Computed values

rhombohedral Cd2Zn3Ga3 (space group R32, No. 155), (0001)-plane biaxial strain: +3%, cell clamped out of plane
functional: r2SCAN+D3(BJ)
remark: doubtful
density of states within about 0.2 eV of the Fermi level: 0.333 states/eV per atom

Ba2Ag4In3Ga (space group P-4m2), +0.5% uniaxial strain along [110]
functional: r²SCAN
density of states within about 0.2 eV of the Fermi level: 0.644 states/eV per atom
energy relative to the unstrained cell: 0.028 meV/atom
uniaxial stress, positive in tension: 0.112 GPa

hexagonal LuTe (space group P-6m2, No. 187), in the unit cell of HfTe
functional: r²SCAN
density of states within about 0.2 eV of the Fermi level: 0.879 states/eV per atom
mean Fermi velocity: 4.114 10⁵ m/s

orthorhombic Cd2SnCuO4 (space group Imm2, No. 44)
functional: PBEsol
density of states within about 0.2 eV of the Fermi level: 0.254 states/eV per atom

tetragonal CaGdSeS (space group P4mm, No. 99)
functional: HSE06
remark: not the ground state
density of states within about 0.2 eV of the Fermi level: 0.249 states/eV per atom
spin polarisation near the Fermi level: 9.26 %
largest spin moment on one atom: 7.111 μB

A15 Nb3Sn (space group Pm-3n, No. 223), under biaxial strain of -3% in the (110) plane
functional: HSE12s
remark: doubtful: the cells may differ in a second way, such as a distortion that only some of them made, so their differences needn't come from the stated change
density of states within about 0.2 eV of the Fermi level: 0.865 states/eV per atom

orthorhombic YbNiIn2 (space group Cmcm, No. 63), -3% strain along the [010] axis, no transverse cell relaxation
functional: HSE06
density of states within about 0.2 eV of the Fermi level: 0.335 states/eV per atom

tetragonal Ir2CoAl2 (space group I4/mmm, No. 139)
functional: r²SCAN
density of states within about 0.2 eV of the Fermi level: 0.615 states/eV per atom
spin polarisation near the Fermi level: -42.51 %
largest spin moment on one atom: 2.151 μB

rhombohedral Si5CSn4 (space group R3m, No. 160), at 1.5 gigapascals
functional: LDA
density of states within about 0.2 eV of the Fermi level: 0.080 states/eV per atom

tetragonal Ru2CuAl3 (space group P4/mmm, No. 123)
functional: vdW-DF3-opt1
density of states within about 0.2 eV of the Fermi level: 0.337 states/eV per atom

TaVGe (space group Imma), -0.8% uniaxial strain along [100]
functional: PBEsol
density of states within about 0.2 eV of the Fermi level: 0.716 states/eV per atom
energy relative to the unstrained cell: 0.661 meV/atom
uniaxial stress, positive in tension: -1.869 GPa

trigonal Rh5Ni (space group P-3m1, No. 164)
functional: PBEsol
density of states within about 0.2 eV of the Fermi level: 1.430 states/eV per atom
spin polarisation near the Fermi level: -9.18 %
largest spin moment on one atom: 0.464 μB

hexagonal SnS (space group P63/mmc, No. 194)
functional: PBEsol
density of states within about 0.2 eV of the Fermi level: 0.206 states/eV per atom
mean Fermi velocity: 6.457 10⁵ m/s
energy relative to the Imm2 structure: 54.51 meV/atom

rhombohedral SrNiCuZn (space group R3m, No. 160)
functional: r²SCAN
density of states within about 0.2 eV of the Fermi level: 0.449 states/eV per atom
mean Fermi velocity: 5.247 10⁵ m/s

monoclinic Cr4Mo3 (space group C2/m, No. 12), in the unit cell of Ti4Mo3
functional: r²SCAN
density of states within about 0.2 eV of the Fermi level: 0.798 states/eV per atom

Ti2InN MAX phase, (0001)-plane biaxial strain: +3%, cell clamped out of plane
functional: LDA
density of states within about 0.2 eV of the Fermi level: 0.617 states/eV per atom

Hf2S (space group P63/mmc), -0.8% uniaxial strain along [1-100]
functional: r²SCAN
remark: doubtful
density of states within about 0.2 eV of the Fermi level: 0.430 states/eV per atom

hexagonal LaFe2Pb (space group P63/mmc, No. 194)
functional: MGGAC
density of states within about 0.2 eV of the Fermi level: 0.622 states/eV per atom
spin polarisation near the Fermi level: -39.71 %
largest spin moment on one atom: 2.569 μB

tetragonal PdInSb4 (space group P4/mmm, No. 123), in the unit cell of PdAgSb4
functional: vdW-DF2
density of states within about 0.2 eV of the Fermi level: 0.511 states/eV per atom

tetragonal Zr6In2N (space group P4/mmm, No. 123), -1% uniaxial strain parallel to [110]
functional: WC
density of states within about 0.2 eV of the Fermi level: 1.009 states/eV per atom

AgZnBi (space group C2/m), -1.2% biaxial strain in the (010) plane
functional: r2SCAN+SOC
density of states within about 0.2 eV of the Fermi level: 0.281 states/eV per atom

monoclinic Ba2YZrO6 (space group C2/m, No. 12), (010)-plane biaxial strain: +2.25%, cell clamped out of plane
functional: r²SCAN
density of states within about 0.2 eV of the Fermi level: 0.955 states/eV per atom
energy relative to the unstrained cell: 12.98 meV/atom
mean in-plane stress, positive in tension: 5.939 GPa

monoclinic Ca2Sn4BiSb3 (space group Pm, No. 6), at 4 gigapascals
functional: PBEsol
remark: doubtful
density of states within about 0.2 eV of the Fermi level: 0.376 states/eV per atom

orthorhombic Pd2Pt6Ga (space group Imm2, No. 44)
functional: r2SCAN+SOC
density of states within about 0.2 eV of the Fermi level: 0.957 states/eV per atom

orthorhombic Ti2Ru3IrCo2 (space group Pmm2, No. 25)
functional: r²SCAN
density of states within about 0.2 eV of the Fermi level: 0.959 states/eV per atom
spin polarisation near the Fermi level: -14.78 %
largest spin moment on one atom: 1.782 μB

TaS2, nanosheet
functional: MS2
density of states within about 0.2 eV of the Fermi level: 0.509 states/eV per atom

tetragonal BaCu2Ga2 (space group P4/nmm, No. 129)
functional: AM05+U+SOC
density of states within about 0.2 eV of the Fermi level: 0.631 states/eV per atom

orthorhombic Mg2Pt4B (space group Cmmm, No. 65), (001)-plane biaxial strain: -3%, cell clamped out of plane
functional: HSE03
remark: doubtful: differences from other cells or methods may come from unequal k-meshes, smearings or other settings
density of states within about 0.2 eV of the Fermi level: 0.225 states/eV per atom

tetragonal Mg3LaZr2 (space group P4/mmm, No. 123)
functional: PBEsol
remark: doubtful
density of states within about 0.2 eV of the Fermi level: 1.108 states/eV per atom

Mn3In2Si (space group Cmmm)
functional: PBEsol
density of states within about 0.2 eV of the Fermi level: 0.687 states/eV per atom
spin polarisation near the Fermi level: -42.43 %
Poisson's ratio (Hill average): 0.323
longitudinal speed of sound in a polycrystal: 4.555 km/s
transverse speed of sound in a polycrystal: 2.328 km/s
elastic Debye temperature: 314.5 K

tetragonal Mg2TiNbIr2Zn2 (space group P-4m2, No. 115)
functional: rev-vdW-DF2
density of states within about 0.2 eV of the Fermi level: 0.639 states/eV per atom

Ni5Si (space group P-62m)
functional: SCAN
density of states within about 0.2 eV of the Fermi level: 1.213 states/eV per atom